Computed values

Cs3Ga2F9 (P63/mmc), 300 K | r2SCAN | cutoff frequency for 50% of the phonon heat transport 36 cm⁻¹ | cutoff frequency for 90% of the phonon heat transport 246 cm⁻¹
baddeleyite-type NbON (P21/c), at 300 K | r2SCAN | cutoff frequency for 50% of the phonon heat transport 105 cm⁻¹ | cutoff frequency for 90% of the phonon heat transport 265 cm⁻¹
Mg3SeS2 (Cc), 300 K | r2SCAN | cutoff frequency for 50% of the phonon heat transport 54 cm⁻¹ | cutoff frequency for 90% of the phonon heat transport 143 cm⁻¹
CaMg5Se6 (C2/m), 300 K | r2SCAN | cutoff frequency for 50% of the phonon heat transport 61 cm⁻¹ | cutoff frequency for 90% of the phonon heat transport 132 cm⁻¹
Al2MoO6 (P42/mnm), at 600 K | r2SCAN | cutoff frequency for 50% of the phonon heat transport 111 cm⁻¹ | cutoff frequency for 90% of the phonon heat transport 331 cm⁻¹
Ba4HfO6 (R-3c), 600 K | r2SCAN | cutoff frequency for 50% of the phonon heat transport 46 cm⁻¹ | cutoff frequency for 90% of the phonon heat transport 200 cm⁻¹
SrCo2O4 (P21/m), 600 K | r2SCAN+U | cutoff frequency for 50% of the phonon heat transport 105 cm⁻¹ | cutoff frequency for 90% of the phonon heat transport 318 cm⁻¹
SrSiN2 (P21/c), 300 K | r2SCAN | cutoff frequency for 50% of the phonon heat transport 95 cm⁻¹ | cutoff frequency for 90% of the phonon heat transport 499 cm⁻¹
SrHfO3 (R-3), at 600 K | r2SCAN | cutoff frequency for 50% of the phonon heat transport 49 cm⁻¹ | cutoff frequency for 90% of the phonon heat transport 139 cm⁻¹
InGaAl2O6 (C2/c), 600 K | r2SCAN | cutoff frequency for 50% of the phonon heat transport 67 cm⁻¹ | cutoff frequency for 90% of the phonon heat transport 343 cm⁻¹
K6CoSe4 (P63mc), 300 K | r2SCAN+rVV10 | cutoff frequency for 50% of the phonon heat transport 29 cm⁻¹ | cutoff frequency for 90% of the phonon heat transport 86 cm⁻¹
PdP3O9 (P-1), 600 K | r2SCAN | cutoff frequency for 50% of the phonon heat transport 55 cm⁻¹ | cutoff frequency for 90% of the phonon heat transport 328 cm⁻¹